Within DFT (r2SCAN), a Ga atom (bonded to 4 O; 2.35 Å from the defect) at interstitial H (charge -1; as a hydroxyl; nearest metals Ga at 2.4 Å, Ga at 2.5 Å, Zn at 2.5 Å, Zn at 3.2 Å and In at 3.4 Å) in underdense amorphous InGaZnO₄ of density 4.75 g/cm³ (remark: such values missed their lab check; a learned potential made the glass; metals trap two of the electrons, and in HSE06 such forms are almost never as stable as charge +1; includes a lasting rearrangement of the glass) is found to have a quadrupole interaction constant C_Q of the ⁷¹Ga nucleus of 21.7 MHz and a quadrupole asymmetry parameter η of 0.10.